{"compound": "Sr3Zn6Sn5", "space_group": "Pmmn", "method": "r2SCAN meta-GGA", "bandgap calculated with spin–orbit coupling (SOC) [eV]": 0.00}
{"compound": "Rb2HgI2F2", "space_group": "I4/mmm, tetragonal", "method": "HSE06 hybrid DFT", "theoretical band gap [eV]": 3.08}
{"compound": "cesium beryllium oxide (Cs2BeO2)", "space_group": "C2/m, monoclinic", "method": "r2SCAN meta-GGA", "avg. Bader vol. (Cs) [Å^3]": 36.1, "avg. Bader vol. (Be) [Å^3]": 1.7, "avg. Bader vol. (O) [Å^3]": 20.4}
{"compound": "thallium yttrium indium chloride (Tl2YInCl6)", "space_group": "R3, rhombohedral", "method": "r2SCAN+rVV10 shifted to the HSE06 gap", "threshold energy for direct absorption of 1 per micrometer [eV]": 3.62, "theoretical absorption onset relative to the band gap [eV]": 0.10, "threshold energy for direct absorption of 10 per micrometer [eV]": 3.91, "589 nm absorption coefficient due to k-conserving transitions [per μm]": 0.00, "η_max of an ideal 0.5 μm thick solar cell (direct transitions only) [%]": 0.8}